Simulation summary

- monoclinic Sn7Ge6Si3 (space group Pm), In_{Sn} defect (site 1 of 7), 1 in 14: DFT (r2SCAN) cell parameter a 6.003 angstrom, lattice constant b 4.189 angstrom, lattice parameter c 17.26 angstrom, avg. dopant–NN distance (4 neighbors) 2.607 angstrom, change in cell volume per atom -0.278 %